Computed values

Q: What does DFT (r2SCAN) give for the (10-10) facet of 1T-LiTiS2 (S termination above LiTi)?
A: The outward displacement of the outermost S atoms relative to the slab centre is -0.09 Å.

Q: What does DFT (r2SCAN) give for the (110) facet of LiCa2C3H [P4/mbm] (half a plane of Li2H2 termination above Ca)?
A: The outward displacement of the outermost Li atoms relative to the slab centre is 0.16 Å and the outward displacement of the outermost H atoms relative to the slab centre is 0.23 Å.

Task: estimate the r2SCAN+rVV10 result for the (10-1) facet of Hg1 S1 Sn1 [P2_1/m] (Sn termination above S).
Answer: outward displacement of the outermost Sn atoms relative to the slab centre 0.09 Å

Task: estimate the DFT (r2SCAN) result for the (010) facet of Al1 S3 Y1 [Pnma] (half a plane of Al termination above S).
Answer: outward displacement of the outermost Al atoms relative to the slab centre -0.52 Å

Task: estimate the r2SCAN+U result for the (331) facet of F6 K2 Mn1 [Fm-3m] (half a plane of F termination above half a plane of KF, half a plane of Mn, half a plane of KF, 2 F, half a plane of F and KF).
Answer: outward displacement of the outermost F atoms relative to the slab centre -0.08 Å

Task: estimate the r2SCAN+U result for the (010) facet of Ni3 O8 V2 [Cmce] (half a plane of O termination above NiVO2).
Answer: outward displacement of the outermost O atoms relative to the slab centre -0.08 Å

Task: estimate the DFT (r2SCAN) result for the (100) surface of BaPtGe [P213] (ending in Pt over Ba).
Answer: outward displacement of the outermost Pt atoms relative to the slab centre -0.52 Å

Q: What does DFT (r2SCAN) give for the (111) facet of Ga3 Rh1 [Cmcm] (Ga termination above Ga and Ga)?
A: The outward displacement of the outermost Ga atoms relative to the slab centre is -0.07 Å.